First-principles data

optB88-vdW predicts that GaRhPu (P-62m, hexagonal) (remark: not the ground state) has a magnetic moment of 1.66 μB per atom. r2SCAN predicts that A-type yttrium(III) oxide (P-3m1, trigonal) has an electron effective mass m* of 0.79 m0. r2SCAN gives AlRhPtRu (F-43m, cubic) a calculated Eg of 0.00 eV. vdW-DF3-opt1 predicts that Mo2TiS2Se4 (P3m1, trigonal) has a V/N of 20.2 A^3/atom. r2SCAN predicts that CrMn2GeS6 (R3, rhombohedral) has a magnetic moment of 1.04 μB per atom. HSE06 predicts that TiBaP2 (R-3m, rhombohedral) (cell parameters taken from BaHfP2) has a C33 of 122.7 GPa, a C44 of 44.03 GPa, a Poisson's ratio (Voigt–Reuss–Hill average) of 0.214, a longitudinal sound speed in the polycrystalline material of 4.995 km/s, an aggregate shear-wave velocity VS of 3.012 km/s and a Debye temperature from elastic constants of 341.4 K. r2SCAN gives TiPbGeO5 (C2/c, monoclinic) a V/N of 13.1 A^3/atom. ADP (force field) predicts that Nb (Im-3m) (-2% uniaxial strain along [001]) has a strain energy of 3.559 meV per atom and a uniaxial stress (tension positive) of -3.053 GPa.